First-principles data

| crystal | space group | system | theory | remark | surface energy relative to the bulk and H2 molecules [J/m²] |
|---|---|---|---|---|---|
| SnGe4Si | Imm2 | (010) surface, 6.2 Å film, hydrogen-capped | PET-OMat-S (machine-learned potential) | - | 0.232 |
| ordered Ge$_{0.25}$Si$_{0.75}$ | C2/m | (001) face, H-terminated 6.7 Å slab | r2SCAN | doubtful: it includes the strain energy of another functional's geometry | 0.499 |
| SiGe | R-3m | (11-20) surface, 7.9 Å film, hydrogen-capped | LDA | doubtful: it includes the strain energy of another functional's geometry | 0.186 |
| ordered Sn$_{0.25}$Si$_{0.75}$ | Fmm2 | (010) face, H-terminated 4.8 Å slab | r2SCAN | - | 0.319 |
| ordered Sn$_{0.5}$Si$_{0.5}$ | Pmma | (100) face, H-terminated 6.4 Å slab | PET-OMAD-S (machine-learned potential) | - | 0.277 |
| 3C-SiC | F-43m | (110) surface, 9.3 Å film, hydrogen-capped | PET-MAD-S 1.6 (machine-learned potential) | - | 0.072 |
| SnSi$_2$Ge$_3$ | I$\bar{4}$m2 | (100) face, H-terminated 8.1 Å slab | PBEsol | - | 0.289 |
| ordered Ge$_{0.75}$Si$_{0.25}$ | P6$_3$mc | (10$\bar{1}$0) face, H-terminated 3.4 Å slab | PET-OMAD-S (machine-learned potential) | - | 0.224 |
| SnSi$_2$ | Imm2 | (010) face, H-terminated 6.2 Å slab | WC | doubtful: it includes the strain energy of another functional's geometry | 0.228 |
| elemental silicon-XII | - | (11$\bar{2}$0) face, H-terminated 7.0 Å slab | PBEsol | - | 0.165 |
| SnGe | R-3m | (0001) surface, 7.2 Å film, hydrogen-capped | PBE | - | 0.412 |
| hexagonal diamond (carbon) | - | (0001) face, H-terminated 8.3 Å slab | LDA | doubtful: it includes the strain energy of another functional's geometry | -1.125 |